Calculated properties

| Formula | Case | Functional | Remark | Mean length of the bonds involved in the stretch [angstrom] | Cartesian force constant of the bonded pair projected onto the bond axis [eV/Å²] | Assigned motion's contribution to the vibrational band [%] |
|---|---|---|---|---|---|---|
| α-cristobalite SiO2(101) slab bearing 4.9 single silanols (≡Si-OH) per square nanometer of surface | band of the Si-O stretch of O bonded to Hf and Si (mixed with the bend of OH bonded to Si; the higher in wavenumber of 2 such; one mode per cell) at the reacting site after the step Hf-O-H* + SiH(NMe2)3 → Hf-O-SiH(NMe2)2* + HNMe2 (earlier: HfCl4 binds at O-H and loses Cl as HCl, then H2O replaces the grafted group's Cl with OH, releasing HCl (three times)), lateral cell size 1.6 nm² | r2SCAN+rVV10 | the product may have lower forms | 1.604 | 27.0 | 34 |